scalar-relativistic LDA gives the isolated neutral Y–Pd diatomic system (lowest electronic state found, relative to the separate atoms) (remark: not checked against measurements) an interaction potential at an internuclear distance of 1.3 Å of 41.79 eV, an interaction potential at an internuclear distance of 1.4 Å of 24.25 eV, an interaction potential at an internuclear distance of 1.5 Å of 13.08 eV, an interaction potential at an internuclear distance of 1.6 Å of 6.012 eV, an interaction potential at an internuclear distance of 1.8 Å of -1.164 eV and an interaction potential at an internuclear distance of 2 Å of -3.782 eV.
scalar-relativistic Hartree-Fock predicts that the isolated neutral V–In diatomic system (lowest electronic state found, relative to the separate atoms) (remark: not checked against measurements) has an interaction potential at an internuclear distance of 0.25 Å of 11483.2 eV, an interaction potential at an internuclear distance of 0.3 Å of 7410.9 eV, an interaction potential at an internuclear distance of 0.35 Å of 4990.4 eV, an interaction potential at an internuclear distance of 0.4 Å of 3492.2 eV, an interaction potential at an internuclear distance of 0.45 Å of 2524.3 eV and an interaction potential at an internuclear distance of 0.5 Å of 1876.3 eV.
scalar-relativistic ωB97M-V gives an isolated pair of neutral Fe and Cs atoms (lowest electronic state found, relative to the separate atoms) (remark: not checked against measurements) an interaction potential at an internuclear distance of 0.7 Å of 671.3 eV, an interaction potential at an internuclear distance of 0.8 Å of 413.9 eV, an interaction potential at an internuclear distance of 0.9 Å of 254.8 eV, an interaction potential at an internuclear distance of 1 Å of 157.4 eV, an interaction potential at an internuclear distance of 1.1 Å of 100.0 eV and an interaction potential at an internuclear distance of 1.2 Å of 65.62 eV.
scalar-relativistic LDA predicts that the isolated neutral He–Hg diatomic system (lowest electronic state found, relative to the separate atoms) (remark: not checked against measurements) has an interaction potential at an internuclear distance of 0.8 Å of 58.70 eV, an interaction potential at an internuclear distance of 0.9 Å of 37.61 eV, an interaction potential at an internuclear distance of 1 Å of 24.57 eV, an interaction potential at an internuclear distance of 1.1 Å of 16.32 eV, an interaction potential at an internuclear distance of 1.2 Å of 11.02 eV and an interaction potential at an internuclear distance of 1.3 Å of 7.565 eV.